Q: What does PBEsol give for Cs2KVBr6 in Fm-3m (spins ferromagnetic)?
A: The ΔH_f is -1.56 eV per atom.

Task: estimate the PBEsol result for AgBiSiSe₄ in I4̄.
Answer: ΔH_f -0.25 eV per atom

Task: estimate the PBEsol result for Cu₂CdGeS₄ in Aem2.
Answer: ΔH_f -0.42 eV per atom

Q: What does PBEsol give for CaMgAg₃AuIn₂ in R3m (R3m site ordering, fraction of unlike pairs = 50%)?
A: The ΔH_f is -0.31 eV per atom.

Q: What does HSE06 give for CdHgZn₂S₄ in Aem2?
A: The ΔH_f is -0.70 eV per atom.

Task: estimate the r²SCAN result for Pb3CdSSe3 in P4mm.
Answer: ΔH_f -0.64 eV per atom

Task: estimate the BLYP result for La₂AgP₂O in C2/m (remark: doubtful: it includes the strain energy of another functional's geometry).
Answer: ΔH_f -1.65 eV per atom

Q: What does vdW-DF2 give for Ca₂RuPdZn in Imm2 (remark: doubtful: it includes the strain energy of another functional's geometry)?
A: The ΔH_f is -0.50 eV per atom.

Task: estimate the PET-OMat-S (machine-learned potential) result for PbMgSe₂ in P4/mmm.
Answer: ΔH_f -0.77 eV per atom

Task: estimate the rVV10 result for ZrSHCl in R3m.
Answer: ΔH_f -1.46 eV per atom

Task: estimate the PBEsol result for AgCuAl₂S₄ in I4̄2m.
Answer: ΔH_f -0.77 eV per atom

Task: estimate the r²SCAN result for NaBiS₂ in R3m (R3m site ordering, fraction of unlike pairs = 55%).
Answer: ΔH_f -0.82 eV per atom